Computed values

With HSE06 + SOC, we obtain for p-type carriers in SrO2 (C2/c) a thermopower at 900 K for a doping level of 1e+18 cm⁻³ of 902 μV K⁻¹, a thermopower at 900 K for a doping level of 1e+19 cm⁻³ of 704 μV K⁻¹, a thermopower at 900 K for a doping level of 1e+20 cm⁻³ of 505 μV K⁻¹ and a thermopower at 900 K for a doping level of 1e+21 cm⁻³ of 308 μV K⁻¹.
With DFT-r2SCAN, we obtain for Zr4FeGa (P4/mcc) a Curie point of 431 K, a TMF of 703 K, a ΘCW of 703 K and a magnon bandwidth of 329 meV.
With GW (G0W0 from HSE06), we obtain for shandite-type Co3InSnS2 a calculated smallest direct gap of 0.96 eV, a calculated fundamental gap including spin–orbit effects of 0.61 eV and a calculated spin-orbit-corrected direct band-gap energy of 0.84 eV.
With DFT-r2SCAN, we obtain for the 189Os nuclear gamma resonance (NGR) spectrum of RbRuOsO6 (Imma) an electric quadrupole interaction parameter eQV_zz for osmium of 10.31 mm/s, an EFG tensor eigenvalue Vzz for Os of 14.5 ×10²¹ V/m² and an asymmetry parameter of the electric field gradient at Os of 1.
Calculations on CePt2 (Fd-3m) with B3LYP yield a spin contribution to the Ce magnetic moment of 1.02 Bohr magnetons.
With DFT-r2SCAN, we obtain for Ti6RhIr (Cmmm) a ΘCW of -251 K.
Calculations on a-Fe-B-Si (23 at.% B and 9 at.% Si, balance Fe) with DFT-r2SCAN (remark: a learned potential made the glass) yield an elastic modulus (E) of 183.336 GPa.
Calculations on Br as an interstitial at the interface of GaP on Si(001) (0.84×10¹⁴ per cm²) with DFT-r2SCAN yield an E_seg (from bulk Si) of -0.08 eV and an interface segregation energy with respect to a bulk-like site in GaP of -0.71 eV.
Calculations on Ia-3 Sc2O3(110) on Pm-3m CsPbF3(110) with r2SCAN+rVV10 with HSE06 band edges (remark: this method missed its lab check) yield a ΔEc (film relative to the substrate) of 1.49 eV.
Calculations on Y2Co2Zn (C2/c) with DFT-r2SCAN yield a magnon bandwidth of 431 meV, a highest magnon speed of 54 km s⁻¹ and a min. magnon speed of 32 km s⁻¹.
With r2SCAN+U, we obtain for KPbFeOF6 (P21/m) a me*[010] of 9.6 m₀.
With r2SCAN with HSE06 band edges, we obtain for a Cl-for-O substitution in ordered Mg0.5Cd0.5O (R3m) (3a site (0, 0, 0.37), most favorable growth conditions for the defect) (remark: further charges may be stable) a formation energy in the +1 charge state with the Fermi level at the valence band maximum of -1.22 eV and a formation energy in the 0 charge state with the Fermi level at the valence band maximum of 0.90 eV.
With DFT-r2SCAN, we obtain for LiSr2Be(B2O5)(BO3) (P21/c) (evaluated at temperature T = 300 K) a median phonon scattering time for heat-carrying modes of 3.4 ps.
With r2SCAN with HSE06 band edges, we obtain for a native Zn interstitial in ZnTa2O6 (Pbcn) (growth conditions most conducive to defect formation) (remark: further charges may be stable) a defect formation energy at mid-gap of -1.08 eV.
Calculations on the I4mm Pb2ZrTiO6(110) [perovskite (100)]/P-4m2 Ga2AsP(100) [zincblende (110)] heterointerface with r2SCAN+rVV10 with HSE06 band edges (remark: this method missed its lab check) yield a ΔEc (film relative to the substrate) of -0.93 eV.
With DFT-r2SCAN, we obtain for IrPtZn4Si2 (P-6m2) an EFG tensor eigenvalue Vzz for Ir of 11.4 ×10²¹ V/m², an asymmetry parameter of the electric field gradient at Ir of 0.00, an Ir quadrupolar coupling magnitude of 224 MHz, a highest zero-field quadrupole resonance frequency of the Ir nuclei of 112 MHz, an EFG tensor eigenvalue Vzz for Pt of 13.8 ×10²¹ V/m² and an asymmetry parameter of the electric field gradient at Pt of 0.00.
Calculations on CsTlRhCl6 (P312) with r2SCAN+rVV10 shifted to the HSE06 gap yield a real part of the complex refractive index at 589 nm of 0.81 and a 589 nm absorption coefficient due to k-conserving transitions of 11 per μm.
With r2SCAN + SOC, we obtain for Sc6Fe2Cu (Immm) a magnetocrystalline anisotropy constant of 0.015 MJ/m³ and a magneto-crystalline anisotropy energy E_MCA of 0.0086 meV per magnetic atom.
With r2SCAN with HSE06 band edges, we obtain for a W-for-Nb substitution in double perovskite Sr2AlNbO6 (remark: further charges may be stable) a ZPL (h⁺ capture at q = 0) of 3.78 eV.
With r2SCAN+rVV10, we obtain for BaHgSnS4 (Ama2) an EFG tensor eigenvalue Vzz for Hg of -29.5 ×10²¹ V/m² and an asymmetry parameter of the electric field gradient at Hg of 0.76.
With DFT-r2SCAN, we obtain for BaPd2Sb2 (P4/nmm) a position of the lowest plasmon resonance of 11.93 eV.
Calculations on RbNdTe2 (R-3m) with DFT-HSE06 yield a Seebeck coefficient S (undoped, DOS scattering, 900 K) of -50 μV K⁻¹.
Calculations on the 193Ir Mössbauer spectrum of Rh5IrIn6 (P2/m) with DFT-r2SCAN yield a nuclear quadrupole splitting of Ir of 0.97 mm/s, an EFG tensor eigenvalue Vzz for Ir of 6.22 ×10²¹ V/m² and an asymmetry parameter of the electric field gradient at Ir of 0.24.
With r2SCAN + SOC, we obtain for Y2FeIr2 (Immm) a μ_orb of Y (spins ∥ [0 1 −0.12]) of 0.003 Bohr magnetons, a μ_orb of Fe (spins ∥ [0 1 −0.12]) of 0.059 Bohr magnetons, a μ_orb of Ir (spins ∥ [0 1 −0.12]) of 0.042 Bohr magnetons, a m_orb(Y) for M ∥ a of -0.007 Bohr magnetons, a m_orb(Fe) for M ∥ a of 0.041 Bohr magnetons and a m_orb(Ir) for M ∥ a of 0.031 Bohr magnetons.
Calculations on Ti2VPt (Ama2) with DFT-r2SCAN yield an EFG tensor eigenvalue Vzz for Pt of -3.44 ×10²¹ V/m² and an asymmetry parameter of the electric field gradient at Pt of 0.67.
With r2SCAN+rVV10, we obtain for Ag2PbOsCl8 (P2/m) an Os quadrupolar coupling magnitude of 332 MHz and a highest zero-field quadrupole resonance frequency of the Os nuclei of 183 MHz.
With PBE0, we obtain for a N-for-O substitution neighboring a Ca-for-La substitution in rhombohedral perovskite LaAlO3 (remark: Ca_La–N_O(+5) may not be converged) a (4+/5+) level relative to the valence band maximum of 0.47 eV.
Calculations on a Gd-for-Y substitution in RbYS2 (R-3m) (growth conditions most conducive to defect formation) with r2SCAN+rVV10 with HSE06 band edges yield a defect formation energy at mid-gap of 0.05 eV.
With r2SCAN with HSE06 band edges, we obtain for a Nb-on-Li antisite in trigonal LiNbO3 (remark: further charges may be stable) a (3+/4+) level relative to the valence band maximum of 3.94 eV, a (3+/4+) level's depth below the conduction band minimum of 1.09 eV, a (2+/3+) level relative to the valence band maximum of 3.99 eV and a (2+/3+) level's depth below the conduction band minimum of 1.04 eV.
Calculations on a Nb-for-Ti substitution in ordered Hf0.5Ti0.5O2 (P-1) (growth conditions most conducive to defect formation) with r2SCAN with HSE06 band edges yield a formation energy in the +1 charge state with the Fermi level at the valence band maximum of -3.42 eV and a formation energy in the 0 charge state with the Fermi level at the valence band maximum of 0.70 eV.
With r2SCAN with HSE06 band edges, we obtain for an As-for-O substitution in c-In2O3 (growth conditions most conducive to defect formation) (remark: further charges may be stable) a formation energy in the +3 charge state with the Fermi level at the valence band maximum of -2.81 eV, a formation energy in the +2 charge state with the Fermi level at the valence band maximum of -0.41 eV and a formation energy in the +1 charge state with the Fermi level at the valence band maximum of 1.17 eV.
Calculations on a Ti-on-Si antisite in titanite (CaTiSiO5) (C2/c) (growth conditions most conducive to defect formation) with r2SCAN with HSE06 band edges yield a formation energy in the 0 charge state with the Fermi level at the valence band maximum of 0.43 eV.